formula	system	theory	remark	molecular adsorption energy (negative if bound) [eV]
amorphous SiO2 film surface with an areal OH density of 4.1/nm²	trimethylindium adsorbed, A = 1.45 nm² per cell	optB88-vdW//r²SCAN+rVV10	not checked against measurements; one patch of a glass that a learned potential made; the slab has a lower form	-0.82